First-principles data

Hf2ZrTi3N6 in C2/m, at 9 GPa / r²SCAN / lowest optical phonon at the zone centre (negative if imaginary): 95.56 cm⁻¹
VTi$_{2}$Si$_{3}$ in Amm2, orthorhombic, +0.8% isotropic strain within the (100) plane / PET-OMat-S (machine-learned potential) / energy relative to the unstrained cell: 0.881 meV/atom / mean in-plane stress, positive in tension: 1.242 GPa
ScP2 in P6/mmm / HSE06 / density of states within about 0.2 eV of the Fermi level: 0.364 states/eV per atom / mean Fermi velocity: 10.01 10⁵ m/s
ScAcAgKSe$_{4}$ in P2/m, monoclinic / PBEsol / bulk modulus: 48 GPa